Calculated properties

formula	system	functional	remark	298 K enthalpy of the transition structure for elementary step 2 of 2 on the singlet PES relative to infinitely separated reactants [kJ/mol]
the gas-phase oxidative addition MoHCp(CO)2 + H2 → MoH3Cp(CO)2	-	PBE0-D3(BJ)//ωB97X-D3(BJ)	the same calculation in ωB97M-V missed its lab check on activation energies	-119.5
gas-phase protolysis Ru(CH2CHCH2)2(cod) + HI → Ru(CH2CHCH2)(cod)I + CH3CHCH2	cod: 1,5-cyclooctadiene	ωB97M-V//ωB97X-D3(BJ)	this method missed its lab check on activation energies	28.3